DFT results

We ran ωB97M-V//ωB97X-D3(BJ) on gaseous AlMe(iPr)⁻ (anion of: isopropyl(methyl)aluminium) and found that its multiplicity of the electronic ground state is 1.
When gaseous SiH2(NiPr2)⁺ (cation of: (diisopropylamido)dihydridosilicon) is calculated with ωB97M-V//ωB97X-D3(BJ), the multiplicity of the electronic ground state is 1.
When gaseous Sc(OH)2⁻ (anion of: dihydroxoscandium) is calculated with ωB97M-V//ωB97X-D3(BJ), the multiplicity of the electronic ground state is 1.
We ran ωB97M-V//PBE0-D3(BJ) on gaseous NbBr4 and found that its ground-state spin multiplicity (2S+1) is 2.
When gaseous [MoF5]2 is calculated with ωB97M-V//PBE0-D3(BJ) (remark: a ground state's spin is unsure), the ground-state spin multiplicity (2S+1) is 3.
When gaseous WF4 is calculated with ωB97M-V//PBE0-D3(BJ), the ground-state spin multiplicity (2S+1) is 1.
We ran ωB97M-V//PBE0-D3(BJ) on gaseous PtI2 (remark: spin-orbit coupling is treated only roughly) and found that its ground-state spin multiplicity (2S+1) is 3.
When gaseous MoH2(HCOO)Cp is calculated with ωB97M-V//ωB97X-D3(BJ) (remark: a ground state's spin is unsure), the ground-state spin multiplicity (2S+1) is 3.
When gaseous AsHEt⁺ (cation of: ethylhydridoarsenic) is calculated with ωB97M-V//ωB97X-D3(BJ), the multiplicity of the electronic ground state is 1.
We ran ωB97M-V//ωB97X-D3(BJ) on gaseous RuCl(OH)⁺ (cation of: chloro(hydroxo)ruthenium) and found that its multiplicity of the electronic ground state is 4.
When gaseous MoCl(NCMe)⁻ (anion of: (acetonitrile)chloromolybdenum) is calculated with ωB97M-V//ωB97X-D3(BJ) (remark: spin-contaminated), the multiplicity of the electronic ground state is 5.
We ran ωB97M-V//ωB97X-D3(BJ) on gaseous WClBr2⁺ (cation of: dibromochlorotungsten) (remark: a ground state's spin is unsure) and found that its multiplicity of the electronic ground state is 3.